Simulation summary

Q: What does PET-MAD-S 1.6 (machine-learned potential) give for Sr2Cu in I4/mcm?
A: The volume is 35.9 Å³ per atom.

Task: estimate the HSE06 hybrid DFT result for Ra2PbTeO6 (110) in Fm-3m, No. 225 (12.3 Å film).
Answer: surface energy 0.56 J/m²

Task: estimate the r2SCAN meta-GGA result for Ta3MoS6Se2 in Imm2, No. 44.
Answer: density of states within about 0.4 eV of the Fermi level 0.497 states/eV per atom

Task: estimate the r2SCAN meta-GGA result for Cs3ReO4 (100) in I-42m, No. 121 (16.8 Å film).
Answer: surface energy 0.32 J/m²